Within GGA-PBEsol, the (1 1 0) La5As4Bi surface in I4/mmm, tetragonal (6.2 Å slab) is found to have a density of states within about 0.2 eV of the Fermi level of 0.091 states/eV per atom.
TaMoN in R3m, rhombohedral was studied in r²SCAN, where its density of states within about 0.2 eV of the Fermi level equals 0.586 states/eV per atom and its mean Fermi velocity equals 3.697 10⁵ m/s.
the (1 1 0) Ta3Pt4 surface in I4/mmm, tetragonal (11.9 Å slab) was studied in r²SCAN+SOC, where its density of states within about 0.2 eV of the Fermi level equals 0.496 states/eV per atom.
Within GGA-PBEsol, the (0 0 1) Nb5GaSn2 surface in C2/c, monoclinic (11.5 Å slab) is found to have a density of states within about 0.2 eV of the Fermi level of 0.743 states/eV per atom.